Computed values

PET-OMAD-S+D3(BJ) (machine-learned potential) run on Hg3Be3S4Se2 [P3m1] (remark: without LO-TO splitting) finished: highest optical phonon frequency at Γ = 642 1/cm
r²SCAN run on NaY2AgSe4 [P2/m], at 3 GPa (remark: without LO-TO splitting) finished: highest optical phonon frequency at Γ = 229 1/cm
HSE06 run on PtLa2CaSr [P4/mmm] (remark: without LO-TO splitting) finished: highest optical phonon frequency at Γ = 193 1/cm
LDA run on PbSnSe2 [P4/mmm], -0.8% biaxial strain in the (001) plane (remark: without LO-TO splitting) finished: highest optical phonon frequency at Γ = 107 1/cm
PBEsol run on Sn2Co2Ba [I4/mmm] (remark: without LO-TO splitting) finished: highest optical phonon frequency at Γ = 243 1/cm
EAM (force field) run on Pt8Ta [I4/mmm], uniaxial strain ∥ [100]: +1.6% (remark: without LO-TO splitting) finished: highest optical phonon frequency at Γ = 144 1/cm
HSE06 run on palladium monogermanide [P2_13], under 15 GPa pressure (remark: without LO-TO splitting) finished: highest optical phonon frequency at Γ = 222 1/cm
WC run on TaNiCuAl [F-43m] (remark: without LO-TO splitting) finished: highest optical phonon frequency at Γ = 303 1/cm
r²SCAN run on Fe2BaSbAs [I4mm] (remark: doubtful: the cells may be in different spin or electronic states, so their differences needn't come from the stated change; without LO-TO splitting) finished: highest optical phonon frequency at Γ = 306 1/cm
BLYP run on Zr2Hf2As [P-3m1] (remark: without LO-TO splitting) finished: highest optical phonon frequency at Γ = 231 1/cm
vdW-DF3-opt2 run on CdSnTe2 [P3m1], (0001) in-plane biaxial strain of +3% (remark: without LO-TO splitting) finished: highest optical phonon frequency at Γ = 165 1/cm
r²SCAN run on perovskite bismuth indate [Pna2_1], (001) in-plane biaxial strain of +1.2% (remark: without LO-TO splitting) finished: highest optical phonon frequency at Γ = 583 1/cm
r²SCAN run on Ni6Ru3WMo2 [C2/m], (001) in-plane biaxial strain of -3.6% (remark: without LO-TO splitting) finished: highest optical phonon frequency at Γ = 305 1/cm
PBEsol run on PbPtWO6 [P312] (remark: without LO-TO splitting) finished: highest optical phonon frequency at Γ = 736 1/cm
HSE06 run on ordered Cs0.2Rb0.2Li0.6I [Cm] (remark: without LO-TO splitting) finished: highest optical phonon frequency at Γ = 301 1/cm
PET-MAD-S 1.6 (machine-learned potential) run on CsLi2AsBr6 [R-3] (remark: without LO-TO splitting) finished: highest optical phonon frequency at Γ = 279 1/cm